We ran DFT (PBE) on InOBr (Fddd, No. 70) and found that its heat of formation is -0.85 eV per atom.

We ran DFT-LDA on Sn2Si3 (Imm2, No. 44) and found that its V/N is 25.0 Å^3/atom.